Computed values

DFT (r2SCAN) run on AgAlSiS₄ in No. 82, zinc on the aluminum site, substitution level 1/5 finished: substitution energy = 2.21 eV